crystal, system, functional, remark, relative enthalpy ΔH at 298 K (isolated reactants taken as zero) [kJ/mol]
the reactant complex of the gas-phase oxidative addition Ru(CH2CHCH2)2 + SiH2Cl2 → Ru(CH2CHCH2)2(SiH2Cl)Cl, singlet, PBE0-D3(BJ)//ωB97X-D3(BJ), not checked against measurements, -170.0
the product complex of the gas-phase protolysis Nb(N(CH3)2)5 + HCOOH → Nb(N(CH3)2)4(HCOO) + HN(CH3)2, singlet, ωB97M-V//ωB97X-D3(BJ), not checked against measurements, -135.0
the reactant complex of the gas-phase protolysis BBr3 + PH3 → BBr2PH2 + HBr, singlet, ωB97M-V//ωB97X-D3(BJ), not checked against measurements, -41.9
product complex of the gas-phase abstraction Ni(tmeda)Cl2 + NH2 → Ni(CH3N(CH2)CH2CH2N(CH3)CH3)Cl2 + NH3, doublet; tmeda: tetramethylethylenediamine, r2SCAN-D4//ωB97X-D3(BJ), not checked against measurements; spin-contaminated, -175.4
ReClF5···TiCl3F product complex formed by gas-phase ligand exchange between ReF6 and TiCl4, doublet, PW6B95-D3(BJ)//ωB97X-D3(BJ), not checked against measurements; strong spin-orbit coupling is left out, -31.2
precursor complex in the gas-phase ligand metathesis of RhF6 with TiCl4 giving RhClF5 and TiCl3F, quartet, ωB97M-V//ωB97X-D3(BJ), not checked against measurements, -175.5
intermediate of the gas-phase ligand exchange Sc(Me-amd)Cp2 + SiH2Cl2 → ScCp2Cl + SiH2ClN(C(CH3)(NCH3))(CH3), "singlet, with both the old and the new bonds; Me-amd: N,N'-dimethylacetamidinate", PW6B95-D3(BJ)//ωB97X-D3(BJ), not checked against measurements, -13.3
the product complex of the gas-phase ligand exchange HfI4 + Al(C2H5)3 → Hf(C2H5)I3 + Al(C2H5)2I, singlet, PW6B95-D3(BJ)//ωB97X-D3(BJ), not checked against measurements, -96.3
precursor complex in the gas-phase ligand metathesis of WBr5 with Al(C2H5)3 giving W(C2H5)Br4 and Al(C2H5)2Br, doublet, r2SCAN-D4//ωB97X-D3(BJ), not checked against measurements; strong spin-orbit coupling is left out, -40.5
intermediate in the gas-phase protonolysis reaction Ta(OH)3Cl2 + H2O → Ta(OH)4Cl + HCl, "singlet, whose only reacting bonds are the old H-O and the new Ta-O, off the path", r2SCAN-D4//ωB97X-D3(BJ), not checked against measurements, -12.1
WH4Cl2···BH2Cl product complex formed by gas-phase ligand exchange between WH3Cl3 and BH3, singlet, ωB97M-V//ωB97X-D3(BJ), not checked against measurements, -104.2
"product complex (PC) for HfH2Cl2 + H2 → HfH3Cl + HCl (protolysis, gas phase)", singlet, PBE0-D3(BJ)//ωB97X-D3(BJ), not checked against measurements, 176.4
AlH3···SiH3Cl product complex formed by gas-phase ligand exchange between AlH2Cl and SiH4, singlet, r2SCAN-D4//ωB97X-D3(BJ), not checked against measurements, 44.9
the reactant complex of the gas-phase ligand exchange ScCp2Cl + AlCl3 → ScCpCl2 + AlCpCl2, singlet, PW6B95-D3(BJ)//ωB97X-D3(BJ), not checked against measurements, -182.6
product complex of the gas-phase reaction Hf(CH3O)(MeCp)2(CH3) + SiH(NH2)3 → HfH(CH3O)(MeCp)(CH3) + Si(NH2)3(cyclo[C(CH3)CHCHCHCH]), singlet; second reactant: a molecular model of a hydride on nitride; surface modeled: silicon nitride, PBE0-D3(BJ)//ωB97X-D3(BJ), not checked against measurements, 71.7
the product complex of the gas-phase ligand exchange MoO2(acac)2 + SiH2Cl2 → MoO2(acac)Cl + SiH2ClOC(CH3)(CHC(CH3)(O)), singlet; acac: acetylacetonate, r2SCAN-D4//ωB97X-D3(BJ), not checked against measurements, -25.6
the reactant complex of the gas-phase silylation Ir(acac)(CO)2 + Si2Cl6 → Ir(SiCl3)(CO)2 + SiCl3OC(CH3)(CHC(CH3)(O)), singlet; acac: acetylacetonate, PBE0-D3(BJ)//ωB97X-D3(BJ), not checked against measurements, -22.8
the reactant complex of the gas-phase protolysis Ga(C2H5)(OH)2 + H2O → Ga(OH)3 + C2H6, singlet, PW6B95-D3(BJ)//ωB97X-D3(BJ), not checked against measurements, -53.2
the reactant complex of the gas-phase abstraction Sc(Me-amd)Cp2 + H → Sc(CH3NC(CH3)NCH2)Cp2 + H2, "doublet; Me-amd: N,N'-dimethylacetamidinate", r2SCAN-D4//ωB97X-D3(BJ), not checked against measurements, -0.2
intermediate complex in the gas-phase insertion reaction of MoO2Br2 with SiHCl forming MoO2(SiHBrCl)Br, "singlet, with both the old and the new bonds", r2SCAN-D4//ωB97X-D3(BJ), not checked against measurements, -153.3
SiBr2(CH3)2···Al(CH3)2Br product complex formed by gas-phase ligand exchange between SiBr3CH3 and Al(CH3)3, singlet, ωB97M-V//ωB97X-D3(BJ), not checked against measurements, -139.2
reactant complex of the gas-phase abstraction Rh(EtCp)(chd) + OH → Rh(cyclo[CH2CHCHCHCHCH])(EtCp) + H2O, "doublet; chd: 1,3-cyclohexadiene", PW6B95-D3(BJ)//ωB97X-D3(BJ), not checked against measurements, -127.1
"reactant complex (RC) for YCl3 + (CH3)2NNH2 → Y(CH3N(CH3)NH)Cl2 + HCl (protolysis, gas phase)", singlet, ωB97M-V//ωB97X-D3(BJ), not checked against measurements, -175.7
intermediate complex in the gas-phase insertion reaction of Ga(CH3)3 with SiHCl forming Ga(SiHClCH3)(CH3)2, "singlet, whose only reacting bonds are the old Ga-C and the new Si-C, off the path", ωB97M-V//ωB97X-D3(BJ), not checked against measurements, -73.1
intermediate of the gas-phase ligand exchange CoCp2 + Al(CH3)3 → Co(CH3)Cp + Al(CH3)2Cp, "doublet, with both the old and the new bonds", PBE0-D3(BJ)//ωB97X-D3(BJ), not checked against measurements, 12.5
"product complex (PC) for Nb(CH3O)5 + HCOOH → Nb(CH3O)4(HCOO) + CH3OH (protolysis, gas phase)", singlet, r2SCAN-D4//ωB97X-D3(BJ), not checked against measurements, -113.1
the product complex of the gas-phase ligand exchange Ta((CH3)3CN)(N(CH3)2)3 + Al(CH3)2Cl → Ta((CH3)3CN)(N(CH3)2)2Cl + Al(N(CH3)2)(CH3)2, singlet, r2SCAN-D4//ωB97X-D3(BJ), not checked against measurements, -190.2
reactant complex of the gas-phase ligand exchange AlH(CH3)2 + Al(N(CH3)2)3 → Al(N(CH3)2)(CH3)2 + AlH(N(CH3)2)2, singlet, PBE0-D3(BJ)//ωB97X-D3(BJ), not checked against measurements, -150.7
"reactant complex (RC) for Al(C2H5)3 + CH3C(O)OH → Al(CH3C(O)O)(C2H5)2 + C2H6 (protolysis, gas phase)", singlet, r2SCAN-D4//ωB97X-D3(BJ), not checked against measurements, -98.6
precursor complex in the gas-phase ligand metathesis of MoF5 with BCl3 giving MoClF4 and BCl2F, doublet, ωB97M-V//ωB97X-D3(BJ), not checked against measurements, -16.9
prereactive complex of the gas-phase abstraction Nb(N(CH3)2)5 + CH3 → Nb(CH3NCH2)(N(CH3)2)4 + CH4, doublet, r2SCAN-D4//ωB97X-D3(BJ), not checked against measurements, -4.1
"product complex (PC) for WBr4F + HF → WBr3F2 + HBr (protolysis, gas phase)", doublet, ωB97M-V//ωB97X-D3(BJ), not checked against measurements; strong spin-orbit coupling is left out, -58.3